Computed values

With r2SCAN+rVV10, we obtain for a free-standing (0001) film of hexagonal La₂O₃, space group P-3m1, 8 cation layers thick (indexed on a 3.9 × 3.9 × 6.1 Å cell, bare) (remark: not checked against measurements) a surface stress component parallel to the 3.93 Å lattice vector (positive = tensile) of 3.02 N/m, a diagonal component of the surface stress tensor perpendicular to the 3.93 Å lattice vector (tension taken as positive) of 3.03 N/m and a shear surface stress along the 3.93 Å cell edge (absolute value) of 0.01 N/m.